Relaxed structures from a DFT study of these cases:
- Rh in place of one Ir atom in the top plane of the Ir(100) surface
- Rh in place of one Ir atom 1.8 Å below the Ir(100) surface
- Rh in place of one Ir atom 3.8 Å below the Ir(100) surface

They can include metastable forms, forms that only their symmetry keeps from distorting, and reference structures, such as a clean host or a free molecule. Many lattices were held, and may come from another functional. Learned potentials proposed many of the starting structures, and made any amorphous part.

A slab (47 Ir and 1 Rh atoms), relaxed in rev-vdW-DF2 with the first 16 atoms held:
48
Lattice="7.7231 0 0 0 7.7231 0 0 0 23.2" pbc="T T F"
Ir 1.931 0 5.5
Ir 5.792 0 5.5
Ir 0 1.931 5.5
Ir 3.862 1.931 5.5
Ir 1.931 3.862 5.5
Ir 5.792 3.862 5.5
Ir 0 5.792 5.5
Ir 3.862 5.792 5.5
Ir 0 0 7.431
Ir 3.862 0 7.431
Ir 1.931 1.931 7.431
Ir 5.792 1.931 7.431
Ir 0 3.862 7.431
Ir 3.862 3.862 7.431
Ir 1.931 5.792 7.431
Ir 5.792 5.792 7.431
Ir 1.931 0 9.355
Ir 5.792 0 9.354
Ir 0 1.931 9.355
Ir 3.862 1.931 9.355
Ir 1.931 3.862 9.355
Ir 5.792 3.861 9.354
Ir 0.001 5.792 9.354
Ir 3.861 5.792 9.354
Ir 0.001 0 11.29
Ir 3.861 0 11.289
Ir 1.931 1.931 11.293
Ir 5.793 1.931 11.29
Ir 0.001 3.861 11.29
Ir 3.861 3.861 11.29
Ir 1.931 5.792 11.29
Ir 5.793 5.792 11.289
Ir 1.931 0.007 13.24
Ir 5.792 0.004 13.225
Ir 0.007 1.931 13.24
Ir 3.854 1.931 13.24
Ir 1.931 3.854 13.24
Ir 5.792 3.857 13.226
Ir 0.005 5.792 13.226
Ir 3.857 5.792 13.225
Rh 1.931 1.931 15.087
Ir 5.793 1.931 15.056
Ir 3.875 3.875 15.055
Ir 7.71 3.875 15.055
Ir 1.931 5.793 15.056
Ir 5.792 5.792 15.051
Ir 3.875 7.71 15.055
Ir 7.709 7.709 15.055

A slab (47 Ir and 1 Rh atoms), relaxed in rev-vdW-DF2 with the first 16 atoms held:
48
Lattice="7.7231 0 0 0 7.7231 0 0 0 23.2" pbc="T T F"
Ir 1.931 0 5.5
Ir 5.792 0 5.5
Ir 0 1.931 5.5
Ir 3.862 1.931 5.5
Ir 1.931 3.862 5.5
Ir 5.792 3.862 5.5
Ir 0 5.792 5.5
Ir 3.862 5.792 5.5
Ir 0 0 7.431
Ir 3.862 0 7.431
Ir 1.931 1.931 7.431
Ir 5.792 1.931 7.431
Ir 0 3.862 7.431
Ir 3.862 3.862 7.431
Ir 1.931 5.792 7.431
Ir 5.792 5.792 7.431
Ir 1.931 0 9.355
Ir 5.792 0 9.353
Ir 0 1.931 9.353
Ir 3.861 1.931 9.352
Ir 1.931 3.862 9.357
Ir 5.792 3.862 9.355
Ir 0 5.793 9.353
Ir 3.861 5.793 9.353
Ir 3.862 0.001 11.286
Ir 7.722 0 11.286
Ir 1.93 1.929 11.286
Ir 5.792 1.93 11.286
Ir 3.863 3.862 11.286
Ir 7.721 3.862 11.286
Ir 1.93 5.794 11.286
Ir 5.792 5.793 11.286
Ir 1.931 0 13.23
Ir 5.793 0 13.238
Ir 3.863 1.929 13.228
Ir 7.721 1.929 13.228
Rh 1.931 3.862 13.212
Ir 5.793 3.862 13.23
Ir 3.863 5.794 13.229
Ir 7.721 5.794 13.228
Ir 1.931 1.943 15.048
Ir 0.013 3.862 15.048
Ir 3.849 3.861 15.048
Ir 1.931 5.78 15.048
Ir 0.006 0 15.057
Ir 3.856 0 15.057
Ir 5.792 1.937 15.057
Ir 5.793 5.786 15.057

A slab (47 Ir and 1 Rh atoms), relaxed in rev-vdW-DF2 with the first 16 atoms held:
48
Lattice="7.7231 0 0 0 7.7231 0 0 0 23.2" pbc="T T F"
Ir 1.931 0 5.5
Ir 5.792 0 5.5
Ir 0 1.931 5.5
Ir 3.862 1.931 5.5
Ir 1.931 3.862 5.5
Ir 5.792 3.862 5.5
Ir 0 5.792 5.5
Ir 3.862 5.792 5.5
Ir 0 0 7.431
Ir 3.862 0 7.431
Ir 1.931 1.931 7.431
Ir 5.792 1.931 7.431
Ir 0 3.862 7.431
Ir 3.862 3.862 7.431
Ir 1.931 5.792 7.431
Ir 5.792 5.792 7.431
Ir 1.931 0 9.351
Ir 5.792 0 9.351
Ir 0 1.932 9.351
Ir 3.861 1.931 9.352
Ir 1.931 3.862 9.352
Ir 5.792 3.862 9.352
Ir 0 5.792 9.351
Ir 3.862 5.793 9.352
Ir 0 0 11.285
Ir 3.861 0 11.282
Ir 1.93 1.93 11.282
Ir 5.793 1.93 11.282
Ir 0 3.862 11.282
Rh 3.862 3.862 11.284
Ir 1.93 5.793 11.282
Ir 5.793 5.793 11.282
Ir 1.931 0 13.227
Ir 5.792 0 13.228
Ir 0 1.931 13.227
Ir 3.862 1.93 13.225
Ir 1.931 3.862 13.225
Ir 5.793 3.862 13.225
Ir 0 5.793 13.227
Ir 3.862 5.793 13.225
Ir 3.862 0 15.048
Ir 0.001 3.862 15.047
Ir 3.862 3.862 15.048
Ir 0 0 15.054
Ir 1.932 1.932 15.051
Ir 5.792 1.932 15.051
Ir 1.932 5.792 15.051
Ir 5.792 5.792 15.051
